First-principles data

crystal  case  functional  remark  effective mass of electrons [m_e]
orthorhombic iron disulfide  biaxially strained by -2% in the (001) plane  r2SCAN meta-GGA  doubtful  0.99